Computed values

DFT-r2SCAN gives MgBeTe₂ (#122) a density of 4.31 g/cm^3, a ΔE vs. competing phases of 38 meV per atom and a cohesive energy of the solid of 3.24 eV/atom.
DFT-r2SCAN gives Ti₂NbBi (112) (#131) an E_surf of 1.41 J/m^2.